alpha-quartz silicon dioxide (P3$_2$21), under biaxial strain of -0.5% in the (0001) plane / GGA-PBE / calculated band gap 5.9 eV [measured: unstrained SiO2 (quartz, P3121): band gap 9.0 eV (approximate)]
MgB$_2$H$_8$ (P4$_2$nm), under biaxial strain of +1% in the (100) plane / r²SCAN / calculated band gap 5.9 eV
lithium gallium oxide (P4mm) / LDA / calculated band gap 0.0 eV [measured: LiGaO2 (orthorhombic, Pna21): band gap 5.6 eV]
Cd$_3$ZnTe$_2$Se$_2$ (Pm), under biaxial strain of -2.25% in the (001) plane / HSE / calculated band gap 1.3 eV
NbVO$_5$ (Cm), at 16 GPa / B3LYP / calculated band gap 3.2 eV
TaMo$_5$N$_6$ (C2/m), under biaxial strain of +1% in the (001) plane / GGA-PBE / calculated band gap 0.0 eV
W$_2$SSe$_3$ (P3m1), under biaxial strain of -3.6% in the (0001) plane / HSE06@PBE (remark: doubtful: the step to a band edge, which was taken from another method's bands, may not hold here) / calculated band gap 1.4 eV
MoSeTe (P-6m2) / GGA-PBE / calculated band gap 0.0 eV